Crystal, Space group, Case, Method, Remark, Result
the reaction MoOI4* → MoI4* + O* on Si-terminated hexagonal MoSi2(10-11), -, -, harmonic transition-state theory on r2SCAN+rVV10//rev-vdW-DF2, the same calculation in rev-vdW-DF2 missed its lab check on barriers; the surface itself rearranges; the saddle has no imaginary mode on a rigid slab; further bonds break past the saddle, "log10 k_b (s⁻¹ per site, unit coverages) at 300 °C 3.1"
(010)-oriented monoclinic HfO2 between two (001)-oriented TiN electrodes with O added at an areal density of 3.7 nm⁻², -, O atom (bonded to 1 Nb at 1.80 Å and 1 Ti at 1.97 Å with an angle of 122°; bonded to the added Nb; 1.9 Å into the monoclinic HfO2(010) from the electrode's outer plane) at Nb on Hf's site (2.9 Å into the monoclinic HfO2(010) from the electrode's outer plane) in a stack, LAK ΔSCF on r2SCAN geometries, atoms' shifts narrowly missed their lab check; one small model of the interface, change in the same atom's O 1s binding energy on introducing the defect 0.49 eV
gas-phase reaction Sr(iPr-amd)2 → Sr(iPr-amd) + iPr-amd, -, "iPr-amd: N,N'-diisopropylacetamidinato", a collision-limit estimate on PBE0-D3(BJ), not checked against measurements, log10 of an upper bound on the high-pressure rate constant in s⁻¹ at 200 °C -21.9; log10 of an upper bound on the high-pressure rate constant in s⁻¹ at 300 °C -14.4; log10 of an upper bound on the high-pressure rate constant in s⁻¹ at 400 °C -9.2
gas-phase reaction Mo(N(CH3)2)4 → Mo(N(CH3)2)3 + N(CH3)2, -, -, a collision-limit estimate on ωB97M-V//PBE0-D3(BJ) with Lindemann falloff, not checked against measurements; the products need a change of spin, "upper bound on the rate constant as log10(k/s⁻¹), 300 °C, 100 Pa N2 -5.5"
free-standing (101) slab of polar orthorhombic (Pca21) Hf0.5Zr0.5O2 with 8 cation layers, -, "polar axis c, Hf and Zr in alternate planes, with 1 × (NH2⁻ added on the positive face and H⁺ added on the negative face) per 37 Å² cell", r2SCAN+rVV10, not checked against measurements, interlayer spacing between cation layers 7 and 8 (numbered from the positively polarized surface) 1.630 Å
reaction Al(CH3CH(CH2)CH3)(Cp)* → Al(CH3CH(CH2)CH3)* + (Cp)* on Al-terminated γ-TiAl(110), -, -, harmonic transition-state theory on r2SCAN+rVV10//rev-vdW-DF2, "the same calculation in rev-vdW-DF2 missed its lab check on barriers; no saddle, as the path falls straight to the products; the slab's lower magnetic state isn't used", "decadic logarithm of the forward rate coefficient in s⁻¹ at 200 °C 11.4; decadic logarithm of the forward rate coefficient in s⁻¹ at 300 °C 11.5; decadic logarithm of the forward rate coefficient in s⁻¹ at 400 °C 11.7; log10 k_b (s⁻¹ per site, unit coverages) at 300 °C 8.6"
4H-silicon carbide, "P63mc, #186", "Si vacancy paired with a H interstitial, 4H polytype, charge -2, spin 1/2, on the quasi-cubic site of Si, about C1 symmetry, nucleus: Si with 4 C at 1.84 to 1.90 Å, 1.84 Å from the atom with the most spin", r2SCAN on HSE06 geometries, the isotropic part lacks core polarization, isotropic HFCC of ²⁹Si 30.2 MHz; anisotropic ²⁹Si hyperfine constant b (A∥ = a + 2b) 1.23 MHz
"loss of one H atom from adsorbed CH2NHCHC to the Ni(111) surface, leaving CHNHCHC* and H*", -, -, r2SCAN+rVV10//rev-vdW-DF2, the same calculation in rev-vdW-DF2 missed its lab check, E_a from the adsorbed reactant 0.44 eV